Calculated properties

HgMgS₂ in C2/m / DFT-PBEsol / static relative permittivity 8.6
Ga₃AlC₂O₂ in Fmm2 / DFT-PBEsol (remark: doubtful) / static relative permittivity 13.6